Calculated properties

- NbHfN2 (space group Pmm2): DFT-PBEsol heat of formation -1.39 eV atom⁻¹
- YLa2Al (space group I-4m2): mBEEF heat of formation -0.15 eV atom⁻¹
- H4SnNI3 (space group R3): GAM heat of formation -0.56 eV atom⁻¹
- ordered In0.5Ga0.5P (space group Pmc2_1): r2SCAN+D3(BJ) (remark: doubtful: it includes the strain energy of another functional's geometry) heat of formation -0.42 eV atom⁻¹